Simulation summary

We ran GAM on a neutral calcium self-interstitial in Sr2Ca2Zn3 (space group R-3m, no. 166) (28-atom cell) and found that its near-Fermi-level density of states (DOS, window half-width ≈ 0.4 eV) is 0.830 states/eV per atom.
When BaAg2AlSe4 (space group I222, no. 23) is calculated with r2SCAN meta-GGA, the volume is 26.0 Å³ per atom.